DFT results

According to DD-r²SCAN, a nearest-neighbor Ti<sub>Hf</sub>–N<sub>i</sub> pair in m-hafnium(IV) oxide (net spin 0 μB at charge +3 and 1 μB at charge +2, in a metastable form at charge +3) (remark: such values missed their lab check) has a vertical photoluminescence energy for electron capture at charge +3 of 3.54 eV and a vertical photoionization energy for electron emission from charge state +2 of 6.44 eV. According to r²SCAN+rVV10, the band of the O-H stretch of OH bonded to Al and Hf (one mode per cell) at the reacting site after the step O-H* + HfCl4 → O-HfCl3* + HCl on amorphous Al<sub>2</sub>O<sub>3</sub> with 7.2 OH/nm² (1.1 nm² cell) (remark: not checked against measurements; one small patch, and a learned potential made the glass; other bonds also changed, which the equation doesn't show; the product may have lower forms) has an infrared intensity per cell for polarization perpendicular to the surface of 31 km/mol. According to r²SCAN on HSE06 geometries, a nearest-neighbor Sc<sub>Mg</sub>–V<sub>Mg</sub> pair in rock-salt magnesium monoxide (charge 0, spin 1/2, about Cs symmetry, nucleus: Mg with 6 O at 2.01 to 2.22 Å, 2.22 Å from the atom with the most spin) (remark: HSE06, which gave the structure, may spread the hole too far; the isotropic part lacks core polarization) has a ²⁵Mg isotropic hyperfine coupling constant of 4.27 MHz and a b(²⁵Mg) = (A∥ − a)/2 of -0.63 MHz. At the LAK ΔSCF on r²SCAN geometries level, an O atom (neighbours Ga at 1.84 Å (which has 4 O), Ga at 1.98 Å (3 O), In at 2.22 Å (6 O); 3.14 Å from the defect) at an O vacancy (charge 0; the missing O was bonded to 1 In and 2 Ga; nearest metals In at 1.8 Å, Ga at 1.8 Å, Ga at 3.0 Å, Ga at 3.1 Å and Ga at 3.5 Å) in In-Ga-O in the amorphous phase (In:Ga at. ratio 1:5) (remark: not checked against measurements; a learned potential made the glass) shows a core-electron binding energy shift ΔCEBE of O 1s from the O mean in the defect-free film of -0.34 eV. At the r²SCAN+rVV10 level, a gain peak (mostly the symmetric C-H stretch of CH2 bonded to C and S) in the infrared difference spectrum (after less before, reacting groups only, field normal to the surface, 20 cm-1 line width) of the step EtSH → SEt* + H* (EtSH dissociates at a bond to H) on bare Mo(110) (1.1 nm² cell) (remark: such values missed their lab check in r2SCAN+rVV10; the product may have lower forms) shows a harmonic normal-mode frequency of 3043 cm-1. At the r²SCAN+rVV10 level, h-BN-like Zn<sub>0.67</sub>Mg<sub>0.33</sub>O with 8.33% In and 4.17% compensating vacancies on the cation sublattice, constrained to be planar (stress-free, one quasi-random Zn26Mg16In4O48 cell) shows a volume/cation of 22.74 Å3 and an axial ratio c/a of 1.252. At the DD-r²SCAN level, Ir<sub>Ti</sub> in rutile titanium(IV) oxide (net spin 2 μB at charge +3 and 3 μB at charge +2) (remark: the spin is unsure; depends on the cell's size; such barriers missed their lab check, and real ones can be far lower) shows a classical activation energy for electron capture at charge +3, from the CC diagram of 2.28 eV. At the LAK on r²SCAN geometries level, an O atom (bonded to 2 In and 2 Ga; 3.87 Å from the defect) at interstitial H (charge +1; as a hydroxyl; nearest metals Ga at 2.4 Å, In at 2.5 Å, In at 2.8 Å, In at 2.9 Å and In at 3.0 Å) in amorphous oxide with a metal composition of In:Ga:Zn = 3:2:1 (remark: such values missed their lab check; a learned potential made the glass; the sign means little, as η is near 1) shows a ¹⁷O quadrupole coupling constant (C_Q) of 3.26 MHz. According to PW6B95-D3(BJ)//ωB97X-D3(BJ), the gas-phase oxidative addition CoCl2 + SiH2Cl2 → Co(SiH2Cl)Cl3 (remark: the same calculation in ωB97M-V missed its lab check on activation energies) has an activation enthalpy at 298 K (from separated reactants, sextet path) of 370.5 kJ/mol. At the PBEsol ΔSCF on HSE06 geometries level, a Ge atom (bonded to 4 Si at 2.38 to 2.40 Å; 2.6 Å from the defect's centre; 7.7 Å into the Si0.5Ge0.5 from the other interface) at interstitial H (charge -1; 7.5 Å into the Si0.5Ge0.5 from the interface) in a stack of pseudomorphic Si<sub>0.5</sub>Ge<sub>0.5</sub> layer on the Si(001) substrate (remark: atoms' shifts narrowly missed their lab check; one small model of the interface) shows a Ge 2p core-level shift (CLS) from the mean binding energy inside the Si<sub>0.5</sub>Ge<sub>0.5</sub> in the absence of the defect of -0.28 eV, an initial-state Ge 2p CLS vs. the mean line of the defect-free Si<sub>0.5</sub>Ge<sub>0.5</sub> interior of -0.30 eV and a core-hole relaxation part of the Ge 2p chemical shift with respect to the mean line inside the defect-free Si<sub>0.5</sub>Ge<sub>0.5</sub> of 0.02 eV. According to RPBE, Zr atom migration along the coincidence-matched Ir(111)/TiN(111) heterointerface with Ti-terminated TiN (matched at 16:13 surface cells, rotated by 13.9°, TiN strained by 0.8% and 0.8%) (remark: the same calculation in r2SCAN missed its lab check; an idealized interface) has an energy difference between substitutional Zr and the most stable state of Zr there of 0.00 eV. According to RPBE on r²SCAN+rVV10 geometries, a shorted capacitor of wurtzite Al0.67Sc0.33N (0001) on Mo(110) and under Ti-ended TiN(111) (8 cation planes thick, ordered alloy with zigzag chains of the rarer cation, bcc Mo and rock-salt TiN strained to fit the film, abrupt single-domain model) (remark: not checked against measurements; the top electrode is strained by up to 5.6%; such voltages were far off in lab checks, mostly with the wrong sign) has a (φ<sub>n</sub>^top − φ<sub>n</sub>^bottom)/e at zero displacement field of -0.03 V.